* near-interface N vacancy in Si$_3$N$_4$/Si(111), 4.5 Å into the amorphous Si3N4 from interface 1, at a site bonded to 3 Si, Fermi level at the VBM of Si, against N2 molecules: HISS (remark: one site in one model; not checked against measurements) E$_f$ (q = +1) 4.58 eV, E$_f$ (q = 0) 5.20 eV, E$_f$ (q = -1) 4.83 eV
* InAl$_3$As$_4$ (space group P-43m), B dopant on an In site (B$_{\mathrm{In}}$), an ordered alloy, with the pure elements as reservoirs: HSE (remark: not checked against measurements) energy of defect formation with the Fermi level at the gap centre 1.68 eV, most stable charge state with the Fermi level at midgap 0.00 e, defect formation energy at the valence band maximum (q = 0) 1.68 eV
* reaction 2 Ni(iPr-dad)2(g) + 5 Al(CH3)2Cl(g) → Ni2Al3(s) + 3/2 AlCl3(g) + 1/2 AlCl(g) + 17 C2H2(g) + 8 HCN(g) + 26 H2(g), iPr-dad: 1,4-diisopropyl-1,4-diazabutadiene: r²SCAN+rVV10//rev-vdW-DF2 (remark: this method missed its lab check, putting depositions too far uphill) reaction energy (electronic) 67.82 eV, free energy change of the reaction at 200 °C, 1 bar of each gas 30.07 eV, free energy change of the reaction at 300 °C, 1 bar of each gas 23.70 eV, free energy change of the reaction at 400 °C, 1 bar of each gas 17.27 eV
* amorphous In-Ga oxide (In:Ga = 1:1), H atom (neighbours Ga at 1.67 Å (which has 4 O), In at 2.22 Å (4 O); nearest O at 2.52 and 2.56 Å) at an O vacancy holding two H (charge +2; as one H on metal and a hydroxyl; the missing O was bonded to 2 In and 2 Ga; nearest metals Ga at 2.0 Å, In at 2.3 Å, Ga at 2.3 Å, In at 3.0 Å and In at 3.3 Å): r²SCAN (remark: such values missed their lab check, which had only other elements; a learned potential made the glass) ²H QCC (C_Q) 0.061 MHz, asymmetry parameter η of the electric field gradient tensor 0.09
* clean Au(111), ordered monolayer of the carboxylic acid C8H8O2 (R-COOH → RCOO* + ½ H2, R = benzyl), 3.43 molecules per nm², 1 per cell: optB88-vdW on rev-vdW-DF2 geometries (remark: this kind of calculation missed its lab check; such changes were mostly too negative; noisy by about 0.05 eV; without the herringbone reconstruction) change in work function after coating (Δφ) -0.59 eV
* amorphous ternary oxide containing indium and gallium in a mole ratio of 1 to 2, In atom (bonded to 5 O at 2.04 to 2.26 Å), defect-free, quenched sample 3: LAK on r²SCAN geometries (remark: such values missed their lab check, which had only other elements; a learned potential made the glass) C_Q (e²qQ/h) of ¹¹⁵In -168 MHz
* 4H-SiC(0001), with one H on each top Si atom, etch step (*C)3Si• + ClF3(g) → (*C)3SiF + ClF2(g) (the dangling bond taking F from ClF3), 0.98 nm² cell: HSE06-D3(BJ)//r²SCAN+rVV10 with a ωB97M-V cluster correction (remark: not checked against measurements; a state is metallic, and so sensitive to the k-mesh; a structure isn't fully relaxed; its electronic state is in doubt; on the hexagonally stacked one of this polytype's two terraces) desorption energy of the gas-phase product 0.05 eV
* cubic BAs (space group F-43m), complex of a Si dopant on a B site and H in an interstitial position (Si$_{\mathrm{B}}$–H$_{\mathrm{i}}$), charge 0, C3v symmetry, atom: the defect's H, with 1 Si as neighbours: r²SCAN ω$_E$ (stiffest axis, all other atoms clamped) 1891 cm⁻¹, middle principal Einstein frequency of the atom with the rest of the lattice held fixed 1092 cm⁻¹, Einstein wavenumber along the softest principal axis (all other atoms fixed) 1091 cm⁻¹
* surface-hydroxylated bixbyite-structured In$_2$O$_3$(111) bearing 3.4 bridge-bonded OH per nm², O atom (in CH4GaO; bonded to H and Ga; accepting an H bond from O) of the adsorbed product of the step O-GaMe2* + H2O → O-GaMe(OH)* + CH4 (earlier: GaMe3 binds at O-H and loses Me as CH4), coverage 0.56 per nm²: PBEsol ΔSCF on r²SCAN+rVV10 geometries (remark: not checked against measurements; the product may have lower forms) XPS chemical shift of O 1s vs. O bonded to 2 H in H$_2$O(g) -3.76 eV
* alpha-cristobalite SiO$_2$ (101) surface carrying 4.9 × 10¹⁴ single silanols/cm², band of the Si-O stretch of OH bonded to Si (mixed with the motion of the slab's own bonds; bend of OH bonded to Si; the higher in wavenumber of 2 such; 6 modes per cell) at the reacting site after the step O-H* + MoOCl4 → O-MoOCl3* + HCl, 1.6 nm² cell: GGA-PBEsol (remark: such values missed their lab check in r2SCAN+rVV10; the product may have lower forms) intensity-weighted harmonic frequency ΣI_iω_i/ΣI_i 957 cm⁻¹
* tetragonal perovskite BaTiO$_3$, Ag in an interstitial position (Ag$_{\mathrm{i}}$): DD-RSH-CAM (remark: the perfect host is probably unstable at 0 K) shortest Ag–O bond length, q = +3 1.95 Å, shortest Ag–O bond length, q = +2 2.07 Å, shortest Ag–O bond length, q = +1 2.17 Å
* amorphous In-Ga-Zn oxide (In:Ga:Zn = 1:2:1), O atom (neighbours Ga at 1.82 Å (which has 4 O), Ga at 1.85 Å (4 O), Zn at 1.97 Å (4 O)), defect-free, quenched sample 5, 1 eV broadening, energy scale calibrated to ZnO's measured peak: r²SCAN with a full core hole (remark: not checked against measurements; a learned potential made the glass) σ$_{peak}$ (O K-edge absorption, 1st of 2 peaks) 1.08 Mb, σ$_{abs}$ at O K-edge peak 2 of 2 0.96 Mb